At the hybrid DFT (HSE06) level, the (010) NbCuO₃ surface (space group P-1, triclinic) (slab thickness = 9.0 Å) shows an ionization potential of 6.14 eV.
According to hybrid DFT (HSE06), a neutral missing Ni atom (VNi) (site 1 of 4) in Ni₈YLa₃ (space group Cm, monoclinic) (36-atom cell, chemical potentials of the pure elements) (remark: doubtful: it includes the strain energy of another functional's geometry) has a formation energy of 1.44 eV.
At the DFT-PBEsol level, GaCd₂AgSe₄ (space group I-42m, tetragonal) shows a stiffness matrix element C13 of 48.91 GPa, a stiffness matrix element C33 of 67.06 GPa, a stiffness matrix element C44 of 23.40 GPa, a polycrystalline Poisson's ratio ν (Hill average) of 0.362, a longitudinal wave speed cL in a polycrystal of 3.710 km s⁻¹ and an aggregate shear-wave velocity VS of 1.724 km s⁻¹.
At the optB88-vdW level, Ge substituting for Al (13-fold site) in Rh2CuAl8 (space group C2/m) (1 in 24) shows a density of states within about 0.4 eV of the Fermi energy of 0.274 states/eV per atom.